First-principles data

Task: estimate the PBEsol result for the band of the O-H stretch of hydrogen-bonded OH bonded to Si (the lower in wavenumber of 2 such; 2 modes per cell) at the reacting site before the step O-H* + SiMe3(NMe2) → O-SiMe3* + HNMe2 on α-quartz SiO$_{2}$(0001), geminal silanol density 9.7 nm⁻² (A$_{cell}$ = 1.4 nm²).
Answer: d$_{avg}$ of the bonds involved in the stretching mode 1.000 Å

Q: What does rev-vdW-DF2 give for the band of the symmetric N-H stretch of NH2 bonded to Hf (2 modes per cell) at the reacting site after the step N-Hf(NH2)(NMe2)2* + NH3 → N-Hf(NH2)2(NMe2)* + HNMe2 (earlier: Hf(NMe2)4 binds at N-H and loses NMe2 as HNMe2, then NH3 replaces the grafted group's NMe2 with NH2, releasing HNMe2) on (0001)-oriented β-Si$_{3}$N$_{4}$ with 6.0 NH$_{2}$ and 6.0 NH surface species per nm² (A$_{cell}$ = 1.5 nm²) (remark: the product may have lower forms)?
A: The d$_{avg}$ of the bonds involved in the stretching mode is 1.022 Å.